Crystal & Symmetry & Theory & Longest distance from O to its first shell of neighbours [Å] \\
\hline
orthorhombic ordered HfGe$_{0.5}$Si$_{0.5}$O$_{4}$ & Cmm2, orthorhombic & r²SCAN & 2.086 \\